Calculated properties

Calculations on gaseous [B(SiMe3)3]2 with PBE0-D3(BJ) (remark: a species has a lower, rearranged form) yield a magnitude of the dipole moment of 0.01 D, a HOMO level of -6.67 eV, a theoretical energy difference between the LUMO and the HOMO of 5.13 eV, a vibrational zero-point energy of 1779.7 kJ/mol, a standard molar entropy at 298 K of 1094 J/(mol K) and a harmonic vibrational frequency of the most intense IR band of 872 1/cm.